formula; case; method; remark; thermochemical reaction threshold ΔE(0 K) [eV]
gas-phase ion-pair formation e⁻ + HfCp(OMe)3 → HfCp(OMe)2⁺ + OCH3⁻ + e⁻; -; r2SCAN-D4//ωB97X-D3(BJ); not checked against measurements; 8.98
gas-phase ion-pair formation e⁻ + Cl2 → Cl⁺ + Cl⁻ + e⁻; parent molecule: chlorine; r2SCAN-D4//ωB97X-D3(BJ); not checked against measurements; 11.93
dissociative ionization of gaseous IrOCl3 into IrCl3 + O⁺ + 2 e⁻ by electron impact; -; ωB97M-V//ωB97X-D3(BJ); not checked against measurements; 17.44
reaction MoOS(g) + e⁻ → MoS(g) + O⁻(g); -; PBE0-D3(BJ)//ωB97X-D3(BJ); not checked against measurements; 4.68
the gas-phase dissociative ionization e⁻ + Hf(OtBu)4 → Hf(OtBu)3 + OtBu⁺ (rearranged) + 2 e⁻; -; ωB97M-V//ωB97X-D3(BJ); not checked against measurements; 11.12
the gas-phase dissociative electron attachment e⁻ + SbF → Sb + F⁻; -; r2SCAN-D4//ωB97X-D3(BJ); not checked against measurements; 0.92
the gas-phase ion-pair formation e⁻ + GaMe2(NH3) → GaMe2⁻ + NH3⁺ + e⁻; -; PBE0-D3(BJ)//ωB97X-D3(BJ); not checked against measurements; 9.69
reaction SiCl2(g) + e⁻ → SiCl(g) + Cl⁻(g); -; CCSD(T)//ωB97X-D3(BJ); not checked against measurements; 0.89
the gas-phase dissociative electron attachment e⁻ + Ru(CO)4(PF3) → Ru(CO)4⁻ + PF3; -; PBE0-D3(BJ)//ωB97X-D3(BJ); not checked against measurements; -0.42
gas-phase DI process e⁻ + WCl5(C2H4) → 2e⁻ + WCl5⁺ + C2H4; -; PBE0-D3(BJ)//ωB97X-D3(BJ); not checked against measurements; 8.91
gas-phase ion-pair formation e⁻ + GaH2(OEt) → GaH2⁻ + OEt⁺ (rearranged) + e⁻; -; CCSD(T)//ωB97X-D3(BJ); not checked against measurements; 9.26
gas-phase dissociative electron attachment e⁻ + tBuCOOH → (CH3)3CCO + OH⁻; parent molecule: pivalic acid; ωB97M-V//ωB97X-D3(BJ); not checked against measurements; 2.92
gas-phase dissociative electron attachment e⁻ + InMe2(NH3) → InMe(NH3)⁻ (as loosely held pieces) + CH3; -; PBE0-D3(BJ)//ωB97X-D3(BJ); not checked against measurements; 1.24
reaction CuHCl(g) + e⁻ → CuCl(g) + H⁻(g); -; PBE0-D3(BJ)//ωB97X-D3(BJ); not checked against measurements; 0.89
electron-impact cracking of POBr gas to PO⁺ + Br + 2e⁻; -; PBE0-D3(BJ)//ωB97X-D3(BJ); not checked against measurements; 11.76
dissociative ionization of gaseous TeOF2 into TeOF + F⁺ + 2 e⁻ by electron impact; -; ωB97M-V//ωB97X-D3(BJ); not checked against measurements; 21.50
gas-phase dissociative ionization e⁻ + BH3(py) → BH3⁺ + pyridine + 2 e⁻; py: pyridine; B2GP-PLYP-D3(BJ)//ωB97X-D3(BJ); not checked against measurements; 13.16
reaction CF2I2(g) + e⁻ → CFI2(g) + F⁻(g); -; PBE0-D3(BJ)//ωB97X-D3(BJ); not checked against measurements; 1.36
dissociative ionization of gaseous SiOBr2 into SiOBr + Br⁺ + 2 e⁻ by electron impact; -; CCSD(T)//ωB97X-D3(BJ); not checked against measurements; 15.19
gas-phase ion-pair formation e⁻ + HfCl(NMe2)3 → HfCl(NMe2)2⁺ + NMe2⁻ + e⁻; -; ωB97M-V//ωB97X-D3(BJ); not checked against measurements; 9.73
gas-phase ion-pair dissociation e⁻ + LaF2 → LaF⁺ + F⁻ + e⁻; -; CCSD(T)//ωB97X-D3(BJ); not checked against measurements; 8.85
gas-phase dissociative electron attachment e⁻ + MoO2EtCl → MoO2Cl⁻ + C2H5; -; CCSD(T)//ωB97X-D3(BJ); "not checked against measurements; some of this molecule's thresholds have a large triples correction; a ground state's spin is unsure"; 0.48
gas-phase DEA pathway of CF3SO3H with SO2(OH)⁻ as the ionic fragment and CF3 as the neutral fragment; parent molecule: trifluoromethanesulfonic acid; CCSD(T)//ωB97X-D3(BJ); not checked against measurements; -0.33
gas-phase electron-impact dissociative ionization PdH + e⁻ → H⁺ + Pd + 2e⁻; -; ωB97M-V//ωB97X-D3(BJ); not checked against measurements; 15.59